Task: estimate the HSE06 result for Na2PbSnO4 [P2/c].
Answer: calculated smallest valence-to-conduction band separation at the same k-point 3.32 eV

Task: estimate the HSE06 result for CsReO4 [I41/a].
Answer: calculated smallest valence-to-conduction band separation at the same k-point 5.96 eV